crystal & symmetry & functional & result \\
\hline
PbSn₂Se₃ & P3̄m1 & r2SCAN+rVV10 & interband ε2 (3 eV) 24; interband ε2 (5 eV) 4.2 \\
YMg₄Pd₂ & P4₂/mnm & r2SCAN & interband ε2 (0.5 eV) 120; interband ε2 (0.75 eV) 58; interband ε2 (1 eV) 35; interband ε2 (1.25 eV) 24; interband ε2 (1.5 eV) 18; interband ε2 (2 eV) 11 \\
Ca3Pt9B2As & P-3m1 & r2SCAN & interband ε2 (3 eV) 9.2; interband ε2 (5 eV) 5.4 \\
BaRhGa₆ & P4/mmm & r2SCAN & interband ε2 (0.5 eV) 66; interband ε2 (0.75 eV) 60; interband ε2 (1 eV) 44; interband ε2 (1.25 eV) 27; interband ε2 (1.5 eV) 21; interband ε2 (2 eV) 18 \\
Sc₄NiGa₁₂ & Im3̄m & r2SCAN & interband ε2 (0.5 eV) 117; interband ε2 (0.75 eV) 63; interband ε2 (1 eV) 65; interband ε2 (1.25 eV) 52; interband ε2 (1.5 eV) 32; interband ε2 (2 eV) 27 \\
Zr₄PtAl & I422 & r2SCAN & interband ε2 (0.5 eV) 128; interband ε2 (0.75 eV) 85; interband ε2 (1 eV) 50; interband ε2 (1.25 eV) 40; interband ε2 (1.5 eV) 33; interband ε2 (2 eV) 16 \\
CaScZn₁₇ & R3m & r2SCAN & interband ε2 (0.5 eV) 155; interband ε2 (0.75 eV) 79; interband ε2 (1 eV) 40; interband ε2 (1.25 eV) 29; interband ε2 (1.5 eV) 29; interband ε2 (2 eV) 27 \\
Sr₂CuGe₃ & Fmmm & r2SCAN & interband ε2 (3 eV) 12; interband ε2 (5 eV) 7.2 \\
BaCu2Sn2 & C2/m & r2SCAN & interband ε2 (0.5 eV) 18; interband ε2 (0.75 eV) 17; interband ε2 (1 eV) 14; interband ε2 (1.25 eV) 15; interband ε2 (1.5 eV) 17; interband ε2 (2 eV) 16 \\
ZrCuSiAs & P4/nmm & r2SCAN & interband ε2 (0.5 eV) 30; interband ε2 (0.75 eV) 30; interband ε2 (1 eV) 23; interband ε2 (1.25 eV) 21; interband ε2 (1.5 eV) 20; interband ε2 (2 eV) 18 \\
Nb₂V₃B₆ & Cmmm & r2SCAN & interband ε2 (3 eV) 16; interband ε2 (5 eV) 11 \\
Sc₄NiZnGa₂ & R3̄m & r2SCAN & interband ε2 (0.5 eV) 58; interband ε2 (0.75 eV) 25; interband ε2 (1 eV) 13; interband ε2 (1.25 eV) 15; interband ε2 (1.5 eV) 17; interband ε2 (2 eV) 18 \\
Ca3Pd3Zn2 & Cmcm & r2SCAN & interband ε2 (3 eV) 7.0; interband ε2 (5 eV) 3.6 \\
CdI2-type ZrTe₂ & - & r2SCAN+rVV10 & interband ε2 (0.5 eV) 0.11; interband ε2 (0.75 eV) 5.3; interband ε2 (1 eV) 16; interband ε2 (1.25 eV) 25; interband ε2 (1.5 eV) 24; interband ε2 (2 eV) 7.9 \\
Zr4In3Al & P4/mmm & r2SCAN & interband ε2 (0.5 eV) 48; interband ε2 (0.75 eV) 21; interband ε2 (1 eV) 23; interband ε2 (1.25 eV) 20; interband ε2 (1.5 eV) 19; interband ε2 (2 eV) 16 \\
Ba₂Mg₃Ga₂ & C2/m & r2SCAN & interband ε2 (0.5 eV) 28; interband ε2 (0.75 eV) 29; interband ε2 (1 eV) 24; interband ε2 (1.25 eV) 19; interband ε2 (1.5 eV) 17; interband ε2 (2 eV) 20 \\